First-principles data

[SOGGA] orthorhombic CaFe2Al3 [Cmcm], neutral nitrogen interstitial defect, 24-atom cell: mean density of states in a window of roughly ±0.4 eV centred on E_F = 0.633 states/eV per atom, spin polarisation in the vicinity of the Fermi level = -21.25 %, net μ_spin per cell = 9.689 Bohr magnetons, highest spin moment of any atom = 1.388 Bohr magnetons